Calculated properties

Calculations on monoclinic InGaAlAs3 in Cm with revPBE (remark: doubtful: it includes the strain energy of another functional's geometry) yield a formation energy per atom of -0.4 eV atom⁻¹.